DFT results

Calculations on a surface Ti atom (bonded to 5 N, and to P of the adsorbate; 0.1 Å below the adsorbate-free surface's top heavy atom) beside intact adsorbed PH3 on bare TiN(100) (coverage 0.86 per nm²) with r²SCAN ΔSCF on r²SCAN+rVV10 geometries (remark: its lab check passed, but had no case like this) yield a Ti 2p3/2 binding energy shift relative to the substrate peak of 0.01 eV, an initial-state part of BE(Ti 2p3/2) − BE(substrate Ti 2p3/2) of 0.05 eV and a final-state relaxation term in BE(Ti 2p3/2) − BE(substrate Ti 2p3/2) of -0.04 eV.